Compound, Symmetry, Functional, Result
La2TeO6, P212121, r2SCAN, Δa/a (%) per 1% ΔV/V 0.23; Δb/b (%) per 1% ΔV/V 0.38; axial strain ε_c (%) at a volume strain of 1% 0.39
D022 niobium trialuminide, I4/mmm, r2SCAN, Δa/a (%) per 1% ΔV/V 0.33; axial strain ε_c (%) at a volume strain of 1% 0.35
h-boron nitride, -, r2SCAN+rVV10, Δa/a (%) per 1% ΔV/V 0.03; axial strain ε_c (%) at a volume strain of 1% 0.94
Nb4B3C2, Cmcm, r2SCAN, Δa/a (%) per 1% ΔV/V 0.34; Δb/b (%) per 1% ΔV/V 0.34; axial strain ε_c (%) at a volume strain of 1% 0.32
BaS2 (barium disulfide), C2/c, r2SCAN+rVV10, Δa/a (%) per 1% ΔV/V 0.28; Δb/b (%) per 1% ΔV/V 0.45; axial strain ε_c (%) at a volume strain of 1% 0.26
Ag2BiO3, Pnn2, r2SCAN, Δa/a (%) per 1% ΔV/V 0.35; Δb/b (%) per 1% ΔV/V 0.05; axial strain ε_c (%) at a volume strain of 1% 0.61
Cu2In2O5, Pna21, r2SCAN, Δa/a (%) per 1% ΔV/V 0.30; Δb/b (%) per 1% ΔV/V 0.46; axial strain ε_c (%) at a volume strain of 1% 0.24
ZrMo2O8, C2/c, r2SCAN, Δa/a (%) per 1% ΔV/V -0.03; Δb/b (%) per 1% ΔV/V 0.74; axial strain ε_c (%) at a volume strain of 1% 0.32